[HSE06 at r2SCAN's lattice] c-Si, C_Si–V_Si, charge -2, C1 but nearly Cs symmetry, local vibrational mode: the highest of 2 (remark: the ground state's spin is unsure): vibrational wavenumber in the harmonic approximation using a cell with 64 sites and a single k point = 788 cm^-1